amorphous 1:4:1 indium-gallium-zinc oxide, O atom (bonded to 3 Ga at 1.80 to 2.05 Å), pristine, quenched model 2
functional: LAK on r2SCAN geometries
remark: such values missed their lab check; a learned potential made the glass
¹⁷O C_Q: 4.66 MHz

porous carbon-doped oxide (SiCOH) with a methyl-to-silicon ratio of 2:3 (Si27C18O45H54 supercell), reaction Si-O + HCl → Si-Cl + H-O of one molecule with one Si-O bond, site selected as typical, Si–O distance 1.62 Å, first shell of 3 O and 1 C for the attacked Si and 2 Si for the leaving O, Si–O–Si = 141°
functional: r2SCAN+rVV10
remark: the glass is a bond-switching model
ΔZPE of the pre-reaction complex (vs. free molecule + bare glass): 0.05 eV
ZPE(products) − ZPE(free reactant molecule) − ZPE(empty glass): 0.13 eV

isolated neutral Al–Sc atom pair, lowest electronic state found, unrestricted calculation
functional: scalar-relativistic r2SCAN
net unpaired electron count at an internuclear distance of 1 Å: 4
net unpaired electron count at an internuclear distance of 1.2 Å: 0.00
net unpaired electron count at an internuclear distance of 1.3 Å: 0.00
net unpaired electron count at an internuclear distance of 1.4 Å: 0.00
net unpaired electron count at an internuclear distance of 1.5 Å: 0.00
net unpaired electron count at an internuclear distance of 1.6 Å: 0.00

interstitial C defect in the near-interface region of a SiO2/4H-SiC(11-20) stack, in amorphous SiO2, 0.9 Å from interface 1, coordinated by 1 C and 2 Si in charge state +2 and by 1 C and 2 Si in charge state -2
functional: HSE06 hybrid DFT
remark: one site in one model; the defect moves or rebonds away from this site
total spin magnetization in charge state -2: 0.00 μB
nearest-neighbor distance of the C atom, to C, charge state -2: 1.587 angstrom
IAO-based partial atomic charge on C at total charge -2: -0.96 e